Calculated properties

| compound | symmetry | functional | remark | mixing enthalpy with respect to I-4 Ag2ZnGeSe4 and I-4 Au2ZnGeSe4 [meV atom⁻¹] |
|---|---|---|---|---|
| AgAuZnGeSe4 | I-4 | HSE06 | doubtful: the cell and its end members may not have kept one structure | -2.428 |